At the DFT-PBEsol level, Sc$_{3}$InAl$_{2}$N$_{6}$ in P$\bar{3}$m1 shows a stiffness matrix element C13 of 100.8 GPa, a stiffness matrix element C33 of 449.5 GPa, a stiffness matrix element C44 of 116.9 GPa, a Poisson's ratio ν$_{H}$ in the Hill approximation of 0.247, a longitudinal wave velocity of the polycrystalline aggregate of 8.791 km s⁻¹ and a polycrystalline shear wave velocity of 5.095 km s⁻¹. According to DFT-PBEsol, Au$_{2}$ZnSb in R3m has a stiffness matrix element C13 of 93.16 GPa, a stiffness matrix element C33 of 144.7 GPa, a stiffness matrix element C44 of 52.37 GPa, a polarization-averaged intraband plasma energy of 6.621 eV, an ω$_{p}$ (basal plane) of 7.141 eV and an intraband plasma frequency ω$_{p}$ (E ∥ c) of 5.432 eV. According to HISS+SOC, AgCu in P4/mmm has a stiffness matrix element C13 of 86.14 GPa, a stiffness matrix element C33 of 120.4 GPa, a stiffness matrix element C44 of 52.51 GPa, a Poisson's ratio ν$_{H}$ in the Hill approximation of 0.340, a longitudinal wave velocity of the polycrystalline aggregate of 3.995 km s⁻¹ and a polycrystalline shear wave velocity of 1.967 km s⁻¹. According to DFT-PBEsol, La$_{2}$BCl in R$\bar{3}$m has a stiffness matrix element C13 of 40.59 GPa, a stiffness matrix element C33 of 63.42 GPa, a stiffness matrix element C44 of 41.10 GPa, a polarization-averaged intraband plasma energy of 1.806 eV, an ω$_{p}$ (basal plane) of 1.949 eV and an intraband plasma frequency ω$_{p}$ (E ∥ c) of 1.480 eV. At the optB88-vdW level, Ag$_{2}$SeI$_{4}$ in I4/m shows a stiffness matrix element C13 of 9.66 GPa, a stiffness matrix element C33 of 30.52 GPa, a stiffness matrix element C44 of 5.88 GPa, a Poisson's ratio ν$_{H}$ in the Hill approximation of 0.296, a longitudinal wave velocity of the polycrystalline aggregate of 2.222 km s⁻¹ and a polycrystalline shear wave velocity of 1.196 km s⁻¹. At the DFT-PBEsol level, ZrTaRu$_{2}$ in P4/mmm shows a stiffness matrix element C13 of 194.6 GPa, a stiffness matrix element C33 of 249.6 GPa, a stiffness matrix element C44 of 71.24 GPa, a polarization-averaged intraband plasma energy of 5.455 eV, an ω$_{p}$ (basal plane) of 5.127 eV and an intraband plasma frequency ω$_{p}$ (E ∥ c) of 6.059 eV. According to DFT-PBEsol, HfSi$_{5}$C$_{6}$ in R3 has a stiffness matrix element C13 of 99.35 GPa, a stiffness matrix element C33 of 334.0 GPa, a stiffness matrix element C44 of 126.0 GPa, a Poisson's ratio ν$_{H}$ in the Hill approximation of 0.243, a longitudinal wave velocity of the polycrystalline aggregate of 8.676 km s⁻¹ and a polycrystalline shear wave velocity of 5.056 km s⁻¹. At the DFT-PBEsol level, Pb$_{2}$AlNbO$_{6}$ in P4/mmm shows a stiffness matrix element C13 of 118.6 GPa, a stiffness matrix element C33 of 291.7 GPa, a stiffness matrix element C44 of 105.8 GPa, a Poisson's ratio ν$_{H}$ in the Hill approximation of 0.262, a longitudinal wave velocity of the polycrystalline aggregate of 6.139 km s⁻¹ and a polycrystalline shear wave velocity of 3.484 km s⁻¹. At the BEEF-vdW level, Ti2Ir in I4/mmm shows a stiffness matrix element C13 of 131.9 GPa, a stiffness matrix element C33 of 250.4 GPa, a stiffness matrix element C44 of 122.7 GPa, a Poisson's ratio ν$_{H}$ in the Hill approximation of 0.268, a longitudinal wave velocity of the polycrystalline aggregate of 5.483 km s⁻¹ and a polycrystalline shear wave velocity of 3.086 km s⁻¹. At the DFT-HSE06 level, LaAuO in P4/nmm shows a stiffness matrix element C13 of 55.12 GPa, a stiffness matrix element C33 of 109.2 GPa, a stiffness matrix element C44 of 9.33 GPa, a Poisson's ratio ν$_{H}$ in the Hill approximation of 0.367, a longitudinal wave velocity of the polycrystalline aggregate of 3.337 km s⁻¹ and a polycrystalline shear wave velocity of 1.530 km s⁻¹. At the DFT-PBEsol level, ScPd2Zn in P4/mmm shows a stiffness matrix element C13 of 125.0 GPa, a stiffness matrix element C33 of 179.8 GPa, a stiffness matrix element C44 of 37.51 GPa, a polarization-averaged intraband plasma energy of 4.782 eV, an ω$_{p}$ (basal plane) of 3.736 eV and an intraband plasma frequency ω$_{p}$ (E ∥ c) of 6.378 eV. According to DFT (LDA), BiScO$_{2}$S in P4mm has a stiffness matrix element C13 of 79.22 GPa, a stiffness matrix element C33 of 123.2 GPa, a stiffness matrix element C44 of 8.53 GPa and a Poisson's ratio ν$_{H}$ in the Hill approximation of 0.385. At the SOGGA level, Ru$_{2}$Ni in I4/mmm shows a stiffness matrix element C13 of 225.2 GPa, a stiffness matrix element C33 of 399.2 GPa, a stiffness matrix element C44 of 199.1 GPa, a polarization-averaged intraband plasma energy of 6.764 eV, an ω$_{p}$ (basal plane) of 7.359 eV and an intraband plasma frequency ω$_{p}$ (E ∥ c) of 5.381 eV. At the DFT-PBEsol level, Pt2CuAu in I4/mmm shows a stiffness matrix element C13 of 195.9 GPa, a stiffness matrix element C33 of 270.4 GPa, a stiffness matrix element C44 of 62.84 GPa, a polarization-averaged intraband plasma energy of 5.853 eV, an ω$_{p}$ (basal plane) of 5.839 eV and an intraband plasma frequency ω$_{p}$ (E ∥ c) of 5.883 eV. According to DFT-PBEsol, Cd$_{4}$Zn$_{2}$S$_{3}$Se$_{3}$ in P3m1 has a stiffness matrix element C13 of 42.19 GPa, a stiffness matrix element C33 of 107.4 GPa, a stiffness matrix element C44 of 15.91 GPa, a Poisson's ratio ν$_{H}$ in the Hill approximation of 0.356, a longitudinal wave velocity of the polycrystalline aggregate of 4.036 km s⁻¹ and a polycrystalline shear wave velocity of 1.908 km s⁻¹. According to HSE06+D3(BJ), Sr3Bi2O4Te2 in R-3m has a stiffness matrix element C13 of 36.10 GPa, a stiffness matrix element C33 of 85.46 GPa, a stiffness matrix element C44 of 30.36 GPa, a Poisson's ratio ν$_{H}$ in the Hill approximation of 0.295, a longitudinal wave velocity of the polycrystalline aggregate of 3.775 km s⁻¹ and a polycrystalline shear wave velocity of 2.037 km s⁻¹.